First-principles data

r2SCAN+D3(BJ) run on SO₃ (sulfur(VI) oxide) in P2₁/c, no. 14, P replacing O (site 2 of 3), site fraction 1/24 (remark: doubtful: the cells may differ in a second way, such as a distortion that only some of them made, so their differences needn't come from the stated change) finished: substitution energy = 4.76 eV
WC run on In₆Ga in C2/m, no. 12, Cd replacing In (next to 2 Ga and 10 In), site fraction 1/24 (remark: doubtful: it includes the strain energy of another functional's geometry) finished: substitution energy = 0.14 eV
r2SCAN+rVV10 run on Co4NiCu in R3, Al substituting for Co (next to 6 Co, 3 Cu and 3 Ni), 1 in 16 finished: substitution energy = -0.91 eV
MS0 run on Mo3Al2C in P4132, Cu substituting for Mo, 1 in 12 (remark: doubtful: it includes the strain energy of another functional's geometry) finished: substitution energy = 0.75 eV
DFT-r2SCAN run on TiNb₃C₂As₂ in P3m1, no. 156, Zr replacing Ti, site fraction 1/4 finished: substitution energy = -0.04 eV
DFT-PBEsol run on InAl₆P₄As₃ in R3m, no. 160, S replacing P (site 3 of 4), site fraction 1/12 (remark: doubtful: it relaxed to a cell whose proportions differ from the given one's by over 8%) finished: substitution energy = 0.32 eV
DFT-r2SCAN run on BSe (boron monoselenide), C replacing B in a sheet, site fraction 1/32 finished: substitution energy = 3.50 eV
DFT-r2SCAN run on ordered Cd₀.₂Hg₀.₄Zn₀.₄S in R3m, no. 160, Bi replacing Cd, site fraction 1/4 (remark: doubtful) finished: substitution energy = 2.58 eV
DFT-HSE06 run on chalcopyrite zinc germanium diphosphide, Te replacing Ge, site fraction 1/8 (remark: doubtful: it includes the strain energy of another functional's geometry) finished: substitution energy = 3.19 eV
DFT-PBEsol run on ordered Ga₀.₁₂₅Al₀.₈₇₅P in P4̄2m, no. 111, Hg replacing Al (site 2 of 4), site fraction 1/14 finished: substitution energy = 2.20 eV
r2SCAN+SOC run on PtCu3 in Pm-3m, As substituting for Cu, 1 in 24 finished: substitution energy = -0.15 eV
DFT-r2SCAN run on ZrSnS₄, Bi replacing Sn in a sheet, site fraction 1/6 finished: substitution energy = 1.11 eV
optPBE-vdW run on D019 Ti₃In in P6₃/mmc, no. 194, Zn replacing In, site fraction 1/6 finished: substitution energy = 0.27 eV
rVV10 run on NbSn₄S₆Se₄ in P3m1, no. 156, Te replacing Se (site 3 of 4), site fraction 1/12 finished: substitution energy = 0.67 eV
AM05 run on LaZn2Al2 in I4/mmm, Ge substituting for Al, 1 in 10 (remark: doubtful: it includes the strain energy of another functional's geometry) finished: substitution energy = -0.10 eV
DFT (LDA) run on monoclinic lanthanum orthovanadate, In replacing vanadium, site fraction 1/4 (remark: doubtful: it includes the strain energy of another functional's geometry) finished: substitution energy = 9.96 eV
PET-OMAD-S (machine-learned potential) run on Sc₄SiS₃ in I4/mmm, no. 139, Se replacing S (site 1 of 2), site fraction 1/12 finished: substitution energy = 0.64 eV
r2SCAN+D3(BJ) run on 2H-tantalum disulphide, I replacing S, site fraction 1/16 finished: substitution energy = 0.37 eV
DFT-r2SCAN run on Ti₃Se₄ in P6₃/m, no. 176, Al replacing Ti, site fraction 1/12 finished: substitution energy = 2.00 eV
DFT-PBEsol run on Y₂Pt₅Si₂ in P4/mmm, no. 123, Ti replacing Y (12-fold site), site fraction 1/8 finished: substitution energy = 1.10 eV
DFT-r2SCAN run on ordered In₀.₅Ga₀.₅P₀.₁₂₅Sb₀.₈₇₅ in Pm, no. 6, Pb replacing Ga (site 1 of 4), site fraction 1/8 (remark: doubtful) finished: substitution energy = 1.02 eV
vdW-DF-C09 run on Mg₆IrBi₂ in P31m, no. 157, Ag replacing Ir, site fraction 1/6 (remark: doubtful: it includes the strain energy of another functional's geometry) finished: substitution energy = 0.40 eV
DFT-r2SCAN run on ordered Sn₀.₂Si₀.₈C in P3m1, no. 156, B replacing Si (site 1 of 4), site fraction 1/16 finished: substitution energy = 2.65 eV
DFT-r2SCAN run on In3Ga5P2As6 in Cm, Bi substituting for As (site 2 of 6), 1 in 18 finished: substitution energy = 1.12 eV